Relaxed structures from a DFT study of perovskite BaZrO3 with 1 Na for Ba and 1 F for O in 8 formula units; lowest arrangement found, stress-free

They can include metastable forms, forms that only their symmetry keeps from distorting, and reference structures, such as a clean host or a free molecule. Many lattices were held, and may come from another functional. Learned potentials proposed many of the starting structures, and made any amorphous part.

A crystal, started in the perovskite structure (Ba7NaZr8O23F), loosely relaxed in PBEsol with the lattice free:
{"group": "Amm2", "cell": {"a": 8.351, "b": 11.779, "c": 11.802}, "sites": [["Ba", "2a", 0, 0, 0.9942], ["Ba", "2b", 0.5, 0, 0.5012], ["Ba", "2b", 0.5, 0, 0.989], ["Ba", "4d", 0, 0.2463, 0.7466], ["Ba", "4e", 0.5, 0.2446, 0.7475], ["F", "2a", 0, 0, 0.2773], ["Na", "2a", 0, 0, 0.5181], ["O", "2a", 0, 0, 0.7613], ["O", "2b", 0.5, 0, 0.2226], ["O", "2b", 0.5, 0, 0.7351], ["O", "4d", 0, 0.2498, 0.4792], ["O", "4e", 0.5, 0.2436, 0.015], ["O", "8f", 0.2212, 0.1236, 0.1246], ["O", "8f", 0.2401, 0.1269, 0.624], ["O", "8f", 0.264, 0.1241, 0.873], ["O", "8f", 0.2747, 0.1262, 0.3696], ["Zr", "4c", 0.2482, 0, 0.7458], ["Zr", "4c", 0.2609, 0, 0.2473], ["Zr", "8f", 0.2477, 0.2484, 0.497]]}

A crystal, started in the perovskite structure (Ba7NaZr8O23F), relaxed in PBEsol with the lattice free:
{"group": "Amm2", "cell": {"a": 8.363, "b": 11.776, "c": 11.781}, "sites": [["Ba", "2a", 0, 0, 0.4951], ["Ba", "2b", 0.5, 0, 0.0014], ["Ba", "2b", 0.5, 0, 0.4923], ["Ba", "4d", 0, 0.244, 0.2464], ["Ba", "4e", 0.5, 0.246, 0.2478], ["F", "2b", 0.5, 0, 0.7257], ["Na", "2a", 0, 0, 0.0182], ["O", "2a", 0, 0, 0.2632], ["O", "2a", 0, 0, 0.7767], ["O", "2b", 0.5, 0, 0.2369], ["O", "4d", 0, 0.2486, 0.4818], ["O", "4e", 0.5, 0.2435, 0.5158], ["O", "8f", 0.2331, 0.1235, 0.6258], ["O", "8f", 0.2381, 0.1267, 0.1245], ["O", "8f", 0.2625, 0.1244, 0.3736], ["O", "8f", 0.2843, 0.126, 0.8708], ["Zr", "4c", 0.236, 0, 0.7532], ["Zr", "4c", 0.2486, 0, 0.2465], ["Zr", "8f", 0.2493, 0.2487, 0.9979]]}

A crystal, started in the perovskite structure (Ba7NaZr8O23F), relaxed in r2SCAN+rVV10 with the lattice free:
{"group": "Amm2", "cell": {"a": 8.4, "b": 11.812, "c": 11.819}, "sites": [["Ba", "2a", 0, 0, 0.4953], ["Ba", "2b", 0.5, 0, 0.0015], ["Ba", "2b", 0.5, 0, 0.4944], ["Ba", "4d", 0, 0.2447, 0.2472], ["Ba", "4e", 0.5, 0.2467, 0.2477], ["F", "2b", 0.5, 0, 0.7315], ["Na", "2a", 0, 0, 0.0283], ["O", "2a", 0, 0, 0.2581], ["O", "2a", 0, 0, 0.7655], ["O", "2b", 0.5, 0, 0.2405], ["O", "4d", 0, 0.2486, 0.4869], ["O", "4e", 0.5, 0.2457, 0.5109], ["O", "8f", 0.2407, 0.1235, 0.6251], ["O", "8f", 0.2411, 0.1259, 0.1241], ["O", "8f", 0.2577, 0.1248, 0.3734], ["O", "8f", 0.2785, 0.126, 0.8701], ["Zr", "4c", 0.2365, 0, 0.7526], ["Zr", "4c", 0.2488, 0, 0.2471], ["Zr", "8f", 0.2492, 0.2482, 0.9981]]}

A crystal, started in the perovskite structure (Ba7NaZr8O23F), relaxed in LDA with the lattice free:
{"group": "Amm2", "cell": {"a": 8.291, "b": 11.68, "c": 11.702}, "sites": [["Ba", "2a", 0, 0, 0.4959], ["Ba", "2b", 0.5, 0, 0.0009], ["Ba", "2b", 0.5, 0, 0.4933], ["Ba", "4d", 0, 0.2445, 0.2464], ["Ba", "4e", 0.5, 0.2463, 0.2477], ["F", "2b", 0.5, 0, 0.725], ["Na", "2a", 0, 0, 0.0271], ["O", "2a", 0, 0, 0.266], ["O", "2a", 0, 0, 0.776], ["O", "2b", 0.5, 0, 0.2333], ["O", "4d", 0, 0.246, 0.4795], ["O", "4e", 0.5, 0.245, 0.5176], ["O", "8f", 0.2331, 0.1262, 0.1239], ["O", "8f", 0.2337, 0.1235, 0.6255], ["O", "8f", 0.2659, 0.1245, 0.3733], ["O", "8f", 0.2864, 0.1262, 0.8703], ["Zr", "4c", 0.2367, 0, 0.7532], ["Zr", "4c", 0.2488, 0, 0.2469], ["Zr", "8f", 0.2493, 0.2484, 0.9977]]}
